Simulation summary

We ran r2SCAN+rVV10 on zinc-blende-type Al0.67Sc0.33N alloyed with Ga at a cation fraction of 33.3% (unstressed, disorder represented by a single Sc16Al16Ga16N48 quasirandom cell) and found that its effective coordination of N atoms is 3.9 and its average bond length lav of N is 1.970 Å.